Computed values

- VGeO$_4$ (Pmmm): PET-OMat-S (machine-learned potential) relative energy E$_{rel}$ (reference: I41md ordering) 7.514 meV atom⁻¹